Simulation summary

Measurements on SnO2 (P42/mnm) find a band gap of 3.7 eV (n-type). GGA-PBEsol predicts that rutile SnO2 in P42/mnm (-0.5% [001] uniaxial strain) has a calculated minimum direct energy gap of 0.911 eV.